DFT results

With DFT (r2SCAN), we obtain for O vacancy in a-InGaZnO4 (168-atom sample no. 8) (remark: a learned potential made the glass; not checked against measurements; corrected for the glass's own relaxation; a lower path may be missing) a long-range migration enthalpy Em from the ground-state site, q = +2 of 1.41 eV.
With rev-vdW-DF2//r²SCAN+rVV10, we obtain for the reaction [C4H9O3P]H* + HfCl4 → [C4H9O3P]HfCl3* + HCl at a full inhibitor layer of butylphosphonic acid (bound by BuPO3H2 + OH* → PC4H10O3* + H2O; 3.4 per nm²) on amorphous SiO2 film surface with an areal OH density of 4.1/nm² (1.45 nm² cell) (remark: not checked against measurements; a chelated product may be lower; one patch of a glass that a learned potential made; the slab has a lower form) an E(adsorbed products) − E(separated reactants) of -0.91 eV.